Calculated properties

PBEsol on HSE06 geometries run on o-Hf0.5Zr0.5O2(100) on a-SiO2, model's 42 O atoms bonded to two Hf and two Zr in the orthorhombic Hf0.5Zr0.5O2 in a stack (remark: atoms' shifts narrowly missed their lab check; one small model of the interface; the alloy is an ordered stand-in) finished: mean initial-state O 1s binding-energy shift (relative to the mean line inside the orthorhombic Hf0.5Zr0.5O2) = 0.16 eV, lowest initial-state O 1s binding-energy shift (relative to the mean line inside the orthorhombic Hf0.5Zr0.5O2) = -0.33 eV, highest initial-state O 1s binding-energy shift (relative to the mean line inside the orthorhombic Hf0.5Zr0.5O2) = 0.45 eV
r²SCAN run on amorphous InGaZnO4 of low density (4.75 g/cm³), 12 O atoms (those within 4 Å of the defect) at an O vacancy (charge 0; the missing O was bonded to 2 In, 1 Ga and 1 Zn; nearest metals Ga at 2.0 Å, Zn at 2.5 Å, In at 2.6 Å, In at 2.9 Å and Zn at 3.3 Å) (remark: not checked against measurements; a learned potential made the glass) finished: mean O 1s binding energy shift in the initial-state approximation, relative to the same atoms without the defect = -0.02 eV
PBEsol on HSE06 geometries run on SiO2 on Si(111), model's 84 O atoms bonded to two Si in the amorphous SiO2 in a stack (remark: atoms' shifts narrowly missed their lab check; one small model of the interface) finished: mean initial-state O 1s BE shift vs. the mean line inside the a-SiO2 = 0.02 eV, min ΔEB(O 1s, initial state) relative to the amorphous SiO2 interior mean = -0.31 eV, O 1s ΔBE_max (initial state, vs. a-SiO2 interior mean) = 0.23 eV
r²SCAN run on non-crystalline In–Ga–Zn oxide with [In]:[Ga]:[Zn] = 4:2:3, 10 non-hydroxyl O atoms (those within 4 Å of the defect) at interstitial H (charge -1; as a hydroxyl; nearest metals Zn at 2.4 Å, Zn at 2.4 Å, Ga at 2.5 Å, Zn at 2.6 Å and Ga at 2.8 Å) (remark: not checked against measurements; a learned potential made the glass; it may ionize in a larger cell; metals trap two of the electrons, and in HSE06 such forms are almost never as stable as charge +1; without the cell's charged background, about 0.2 eV higher per unit of positive charge) finished: mean O 1s binding energy shift in the initial-state approximation, relative to the same atoms without the defect = -0.19 eV
r²SCAN run on non-crystalline In–Ga–Zn oxide with [In]:[Ga]:[Zn] = 1:2:1, 13 O atoms (those within 4 Å of the defect) at an O vacancy (charge 0; the missing O was bonded to 1 In, 2 Ga and 1 Zn; nearest metals Ga at 1.6 Å, In at 1.7 Å, Ga at 2.5 Å, Zn at 2.6 Å and In at 3.8 Å) (remark: not checked against measurements; a learned potential made the glass) finished: mean O 1s binding energy shift in the initial-state approximation, relative to the same atoms without the defect = 0.00 eV
r²SCAN run on amorphous In-Ga mixed oxide with a molar In-to-Ga ratio of 1:5, 11 O atoms (those within 4 Å of the defect) at an O vacancy (charge 0; the missing O was bonded to 4 Ga; nearest metals Ga at 1.3 Å, Ga at 1.6 Å, Ga at 2.3 Å, Ga at 2.3 Å and Ga at 3.4 Å) (remark: not checked against measurements; a learned potential made the glass) finished: mean O 1s binding energy shift in the initial-state approximation, relative to the same atoms without the defect = 0.18 eV
r²SCAN run on amorphous In-Zn oxide (In:Zn = 2:1), 12 O atoms (those within 4 Å of the defect) at an O vacancy (charge +2; the missing O was bonded to 3 In; nearest metals In at 2.2 Å, In at 2.2 Å, In at 2.8 Å, In at 3.3 Å and In at 3.6 Å) (remark: not checked against measurements; a learned potential made the glass; includes a lasting rearrangement of the glass; without the cell's charged background, about 0.2 eV higher per unit of positive charge) finished: mean O 1s binding energy shift in the initial-state approximation, relative to the same atoms without the defect = 0.17 eV
PBEsol on HSE06 geometries run on amorphous Al2O3 film on a β-Ga2O3(-201) substrate, model's 56 O atoms bonded to three Ga in the β-Ga2O3 in a stack (remark: atoms' shifts narrowly missed their lab check; one small model of the interface; the glass has partly ordered) finished: mean initial-state O 1s binding-energy shift (relative to the mean line inside the β-Ga2O3) = -0.15 eV, lowest initial-state O 1s binding-energy shift (relative to the mean line inside the β-Ga2O3) = -0.46 eV, highest initial-state O 1s binding-energy shift (relative to the mean line inside the β-Ga2O3) = 0.14 eV
r²SCAN run on In2O3 in the amorphous phase, 11 O atoms (those within 4 Å of the defect) at interstitial H (charge -1; as H on metal; nearest metals In at 1.9 Å, In at 2.0 Å, In at 2.8 Å, In at 2.8 Å and In at 3.1 Å) (remark: not checked against measurements; a learned potential made the glass; usually not the lowest form at this charge; includes a lasting rearrangement of the glass; without the cell's charged background, about 0.2 eV higher per unit of positive charge) finished: mean O 1s binding energy shift in the initial-state approximation, relative to the same atoms without the defect = -0.20 eV
r²SCAN run on non-crystalline In–Ga–Zn oxide with [In]:[Ga]:[Zn] = 5:1:3, 11 O atoms (those within 4 Å of the defect) at an O vacancy holding one H (charge +1; as H on metal; the missing O was bonded to 3 In and 1 Ga; nearest metals Ga at 1.8 Å, In at 2.2 Å, In at 2.3 Å, In at 2.3 Å and In at 3.4 Å) (remark: not checked against measurements; a learned potential made the glass; without the cell's charged background, about 0.2 eV higher per unit of positive charge) finished: mean O 1s binding energy shift in the initial-state approximation, relative to the same atoms without the defect = 0.18 eV
PBEsol on r2SCAN geometries run on Mo(110)/amorphous Al2O3/Mo(110) stack, model's 10 O atoms bonded to four Al in the amorphous Al2O3 in a stack (remark: atoms' shifts narrowly missed their lab check; one small model of the interface; the stack has a lower, rebuilt form; the shift's zero is unsure by a few tenths of an eV) finished: mean O 1s binding energy shift in the initial-state approximation, relative to the average binding energy in amorphous Al2O3 at 3–5.5 Å from the metal = 0.16 eV, minimum initial-state O 1s core-level shift relative to the mean line in amorphous Al2O3 3 to 5.5 Å from the metal = -0.45 eV, upper end of the range of initial-state O 1s XPS shifts relative to the mean line 3 to 5.5 Å away from the metal in amorphous Al2O3 = 0.76 eV
r²SCAN run on amorphous In-Ga-Zn oxide (In:Ga:Zn = 2:1:2), 12 O atoms (those within 4 Å of the defect) at interstitial H (charge -1; as H on metal; nearest metals Zn at 1.6 Å, In at 2.0 Å, Zn at 2.8 Å, Zn at 3.5 Å and Zn at 3.6 Å) (remark: not checked against measurements; a learned potential made the glass; usually not the lowest form at this charge; without the cell's charged background, about 0.2 eV higher per unit of positive charge) finished: mean O 1s binding energy shift in the initial-state approximation, relative to the same atoms without the defect = -0.10 eV
PBEsol on r2SCAN geometries run on TiN(001)/amorphous Al2O3/TiN(001) with an excess of 5.2 O atoms nm⁻², model's 12 O atoms bonded to four Al in the amorphous Al2O3 in a stack (remark: atoms' shifts narrowly missed their lab check; one small model of the interface; the stack has a lower, rebuilt form; the shift's zero is unsure by a few tenths of an eV) finished: mean O 1s binding energy shift in the initial-state approximation, relative to the average binding energy in amorphous Al2O3 at 3–5.5 Å from the metal = 0.32 eV, minimum initial-state O 1s core-level shift relative to the mean line in amorphous Al2O3 3 to 5.5 Å from the metal = -0.19 eV, upper end of the range of initial-state O 1s XPS shifts relative to the mean line 3 to 5.5 Å away from the metal in amorphous Al2O3 = 1.09 eV
r²SCAN run on non-crystalline In–Ga–Zn oxide with [In]:[Ga]:[Zn] = 2:3:1, 102 O atoms, defect-free quenched configuration #2 (remark: not checked against measurements; a learned potential made the glass) finished: initial-state ΔBE(O 1s), avg. of the 5 atoms bonded to 3 In + 1 Ga vs. avg. of all O = 0.41 eV, mean O 1s core-level binding-energy shift in the initial-state approximation for the 3 sites bonded to 4 In, with respect to the mean of all O sites = -0.21 eV, initial-state ΔBE(O 1s), avg. of the 25 atoms bonded to 1 In + 2 Ga vs. avg. of all O = -0.03 eV, average initial-state O 1s binding energy shift of the 5 atoms coordinated by 1 In, 2 Ga and 1 Zn relative to the overall O average = 0.29 eV, average initial-state O 1s binding energy shift of the 8 atoms coordinated by 1 In, 1 Ga and 1 Zn relative to the overall O average = -0.10 eV, average initial-state O 1s binding energy shift of the 5 atoms coordinated by 1 In, 1 Ga and 2 Zn relative to the overall O average = 0.09 eV
r²SCAN run on amorphous In-Zn mixed oxide with a molar In-to-Zn ratio of 1:1, 11 O atoms (those within 4 Å of the defect) at interstitial H (charge -1; as H on metal; nearest metals Zn at 1.7 Å, In at 1.8 Å, In at 3.1 Å, Zn at 3.1 Å and In at 3.3 Å) (remark: not checked against measurements; a learned potential made the glass; usually not the lowest form at this charge; includes a lasting rearrangement of the glass; without the cell's charged background, about 0.2 eV higher per unit of positive charge) finished: mean O 1s binding energy shift in the initial-state approximation, relative to the same atoms without the defect = -0.03 eV
r²SCAN run on amorphous In-Ga-Zn oxide (In:Ga:Zn = 2:2:1), 13 non-hydroxyl O atoms (those within 4 Å of the defect) at interstitial H (charge +1; as a hydroxyl; nearest metals Zn at 2.3 Å, In at 2.5 Å, Zn at 2.6 Å, In at 2.6 Å and In at 2.8 Å) (remark: not checked against measurements; a learned potential made the glass; without the cell's charged background, about 0.2 eV higher per unit of positive charge) finished: mean O 1s binding energy shift in the initial-state approximation, relative to the same atoms without the defect = 0.10 eV
PBEsol on HSE06 geometries run on SiO2/4H-SiC(1-100), model's 5 O atoms bonded to one C and one Si in the amorphous SiO2 in a stack (remark: atoms' shifts narrowly missed their lab check; one small model of the interface) finished: mean initial-state O 1s BE shift vs. the mean line inside the a-SiO2 = 0.45 eV, min ΔEB(O 1s, initial state) relative to the amorphous SiO2 interior mean = 0.35 eV, O 1s ΔBE_max (initial state, vs. a-SiO2 interior mean) = 0.60 eV
PBEsol on r2SCAN geometries run on (010)-oriented monoclinic HfO2 between two (001)-oriented TiN electrodes with O added at an areal density of 3.7 nm⁻², model's 4 O atoms bonded to one Hf and one Ti in the monoclinic HfO2(010) in a stack (remark: atoms' shifts narrowly missed their lab check; one small model of the interface; the shift's zero is unsure by a few tenths of an eV) finished: mean initial-state O 1s binding energy relative to its average 3 to 5.5 Å from the metal electrode in (010)-oriented monoclinic HfO2 = -0.23 eV, min ΔE_init(O 1s) relative to the mean binding energy 3–5.5 Å from the metal in monoclinic HfO2(010) = -0.25 eV, maximum O 1s BE shift without core-hole screening, w.r.t. the mean for the region of m-HfO2(010) lying 3 to 5.5 Å from the metal = -0.22 eV
r²SCAN run on amorphous In-Ga-Zn oxide (In:Ga:Zn = 1:1:4), 84 O atoms, defect-free, quenched sample 2 (remark: not checked against measurements; a learned potential made the glass) finished: initial-state ΔBE(O 1s), avg. of the 3 atoms bonded to 3 In + 1 Zn vs. avg. of all O = -0.19 eV, average initial-state O 1s binding energy shift of the 4 atoms coordinated by 1 In, 1 Ga and 1 Zn relative to the overall O average = -0.18 eV, average initial-state O 1s binding energy shift of the 9 atoms coordinated by 1 In, 1 Ga and 2 Zn relative to the overall O average = -0.02 eV, initial-state ΔBE(O 1s), avg. of the 17 atoms bonded to 1 In + 3 Zn vs. avg. of all O = 0.00 eV, mean O 1s core-level binding-energy shift in the initial-state approximation for the 5 sites bonded to 3 Zn, with respect to the mean of all O sites = -0.44 eV, mean O 1s core-level binding-energy shift in the initial-state approximation for the 11 sites bonded to 4 Zn, with respect to the mean of all O sites = -0.04 eV
PBEsol on HSE06 geometries run on a-HfO2/a-InGaZn4O7 stack, model's 2 O atoms bonded to two Hf and one In in the amorphous HfO2 in a stack (remark: atoms' shifts narrowly missed their lab check; one small model of the interface; includes this model's interface dipole) finished: mean initial-state O 1s BE shift vs. the mean line inside the a-InGaZn4O7 = -0.95 eV, min ΔEB(O 1s, initial state) relative to the amorphous InGaZn4O7 interior mean = -0.99 eV, O 1s ΔBE_max (initial state, vs. a-InGaZn4O7 interior mean) = -0.90 eV
r²SCAN run on amorphous Ga2O3, 15 O atoms (those within 4 Å of the defect) at an O vacancy (charge +2; the missing O was bonded to 3 Ga; nearest metals Ga at 2.1 Å, Ga at 2.4 Å, Ga at 3.0 Å, Ga at 3.2 Å and Ga at 3.5 Å) (remark: not checked against measurements; a learned potential made the glass; the structure isn't a minimum in HSE06; includes a lasting rearrangement of the glass; without the cell's charged background, about 0.2 eV higher per unit of positive charge) finished: mean O 1s binding energy shift in the initial-state approximation, relative to the same atoms without the defect = 0.10 eV
PBEsol on HSE06 geometries run on Al2O3/In0.5Ga0.5As(110) interface, model's 8 O atoms bonded to two Al and one Ga in the amorphous Al2O3 in a stack (remark: atoms' shifts narrowly missed their lab check; one small model of the interface; the alloy is an ordered stand-in) finished: mean initial-state O 1s BE shift vs. the mean line inside the a-Al2O3 = -0.12 eV, min ΔEB(O 1s, initial state) relative to the amorphous Al2O3 interior mean = -0.79 eV, O 1s ΔBE_max (initial state, vs. a-Al2O3 interior mean) = 0.28 eV
r²SCAN run on non-crystalline In–Ga–Zn oxide with [In]:[Ga]:[Zn] = 1:3:6, 13 non-hydroxyl O atoms (those within 4 Å of the defect) at interstitial H (charge -1; as a hydroxyl; nearest metals Zn at 2.4 Å, Ga at 2.4 Å, Zn at 2.6 Å, Ga at 2.9 Å and Zn at 3.2 Å) (remark: not checked against measurements; a learned potential made the glass; it may ionize in a larger cell; metals trap two of the electrons, and in HSE06 such forms are almost never as stable as charge +1; without the cell's charged background, about 0.2 eV higher per unit of positive charge) finished: mean O 1s binding energy shift in the initial-state approximation, relative to the same atoms without the defect = -0.33 eV
r²SCAN run on non-crystalline In–Ga–Zn oxide with [In]:[Ga]:[Zn] = 1:1:2, 10 O atoms (those within 4 Å of the defect) at interstitial H (charge -1; as H on metal; nearest metals Zn at 1.7 Å, Zn at 1.9 Å, In at 2.2 Å, Zn at 2.7 Å and Ga at 3.5 Å) (remark: not checked against measurements; a learned potential made the glass; usually not the lowest form at this charge; without the cell's charged background, about 0.2 eV higher per unit of positive charge) finished: mean O 1s binding energy shift in the initial-state approximation, relative to the same atoms without the defect = -0.24 eV
r²SCAN run on amorphous In-Ga-Zn oxide (In:Ga:Zn = 3:1:1), 22 O atoms (those within 4 Å of the defect) at an O vacancy holding one H (charge -1; as H on metal; the missing O was bonded to 2 In and 1 Zn; nearest metals In at 1.6 Å, In at 2.1 Å, In at 2.2 Å, Zn at 2.6 Å and Zn at 3.1 Å) (remark: not checked against measurements; a learned potential made the glass; it may ionize in a larger cell; metals trap two of the electrons, and in HSE06 such forms are almost never as stable as charge +1; without the cell's charged background, about 0.2 eV higher per unit of positive charge) finished: mean O 1s binding energy shift in the initial-state approximation, relative to the same atoms without the defect = 0.07 eV
r²SCAN run on amorphous In-Ga mixed oxide with a molar In-to-Ga ratio of 3:1, 108 O atoms, defect-free quenched configuration #4 (remark: not checked against measurements; a learned potential made the glass) finished: initial-state ΔBE(O 1s), avg. of the 23 atoms bonded to 2 In + 1 Ga vs. avg. of all O = -0.13 eV, initial-state ΔBE(O 1s), avg. of the 5 atoms bonded to 2 In + 2 Ga vs. avg. of all O = 0.32 eV, mean O 1s core-level binding-energy shift in the initial-state approximation for the 17 sites bonded to 3 In, with respect to the mean of all O sites = -0.18 eV, initial-state ΔBE(O 1s), avg. of the 26 atoms bonded to 3 In + 1 Ga vs. avg. of all O = 0.15 eV, mean O 1s core-level binding-energy shift in the initial-state approximation for the 26 sites bonded to 4 In, with respect to the mean of all O sites = 0.05 eV, initial-state ΔBE(O 1s), avg. of the 9 atoms bonded to 1 In + 2 Ga vs. avg. of all O = -0.17 eV
r²SCAN run on non-crystalline In–Ga–Zn oxide with [In]:[Ga]:[Zn] = 2:1:1, 99 O atoms, defect-free quenched configuration #6 (remark: not checked against measurements; a learned potential made the glass) finished: average initial-state O 1s binding energy shift of the 4 atoms coordinated by 1 In, 1 Ga and 2 Zn relative to the overall O average = 0.08 eV, initial-state ΔBE(O 1s), avg. of the 4 atoms bonded to 1 In + 3 Zn vs. avg. of all O = 0.03 eV
r²SCAN run on non-crystalline In–Ga–Zn oxide with [In]:[Ga]:[Zn] = 10:1:1, 11 non-hydroxyl O atoms (those within 4 Å of the defect) at interstitial H (charge -1; as a hydroxyl; nearest metals In at 2.4 Å, In at 2.5 Å, In at 2.5 Å, In at 2.6 Å and In at 3.1 Å) (remark: not checked against measurements; a learned potential made the glass; it may ionize in a larger cell; metals trap two of the electrons, and in HSE06 such forms are almost never as stable as charge +1; includes a lasting rearrangement of the glass; without the cell's charged background, about 0.2 eV higher per unit of positive charge) finished: mean O 1s binding energy shift in the initial-state approximation, relative to the same atoms without the defect = 0.19 eV
r²SCAN run on amorphous In-Zn mixed oxide with a molar In-to-Zn ratio of 1:3, 11 non-hydroxyl O atoms (those within 4 Å of the defect) at interstitial H (charge +1; as a hydroxyl; nearest metals Zn at 2.3 Å, Zn at 2.4 Å, Zn at 2.5 Å, Zn at 2.6 Å and Zn at 2.7 Å) (remark: not checked against measurements; a learned potential made the glass; without the cell's charged background, about 0.2 eV higher per unit of positive charge) finished: mean O 1s binding energy shift in the initial-state approximation, relative to the same atoms without the defect = 0.19 eV
r²SCAN run on amorphous In-Ga oxide (In:Ga = 2:1), 12 O atoms (those within 4 Å of the defect) at an O vacancy (charge 0; the missing O was bonded to 4 In; nearest metals In at 1.9 Å, In at 2.1 Å, In at 2.2 Å, In at 2.6 Å and In at 3.6 Å) (remark: not checked against measurements; a learned potential made the glass; it may ionize in a larger cell) finished: mean O 1s binding energy shift in the initial-state approximation, relative to the same atoms without the defect = 0.09 eV
r²SCAN run on amorphous In-Ga-Zn oxide (In:Ga:Zn = 3:1:2), 12 O atoms (those within 4 Å of the defect) at an O vacancy (charge +2; the missing O was bonded to 1 In, 1 Ga and 2 Zn; nearest metals Zn at 2.6 Å, Zn at 2.9 Å, Ga at 3.1 Å, In at 3.1 Å and In at 3.4 Å) (remark: not checked against measurements; a learned potential made the glass; includes a lasting rearrangement of the glass; without the cell's charged background, about 0.2 eV higher per unit of positive charge) finished: mean O 1s binding energy shift in the initial-state approximation, relative to the same atoms without the defect = -0.05 eV
PBEsol on HSE06 geometries run on a-Al2O3/a-InGa3Zn2O8 stack, model's 10 O atoms bonded to four Al in the amorphous Al2O3 in a stack (remark: atoms' shifts narrowly missed their lab check; one small model of the interface; includes this model's interface dipole) finished: mean initial-state O 1s BE shift vs. the mean line inside the a-InGa3Zn2O8 = -0.45 eV, min ΔEB(O 1s, initial state) relative to the amorphous InGa3Zn2O8 interior mean = -1.02 eV, O 1s ΔBE_max (initial state, vs. a-InGa3Zn2O8 interior mean) = 0.26 eV